With HSE06 on r2SCAN geometries, we obtain for an O atom (bonded to 1 In, 1 Ga and 1 Zn at 1.84 to 2.17 Å) in amorphous InGaZnO4 (cooled at 270 K/ps) (defect-free, quenched sample 2) (remark: such values missed their lab check; a learned potential made the glass) a quadrupole coupling C_Q of ¹⁷O of 6.07 MHz.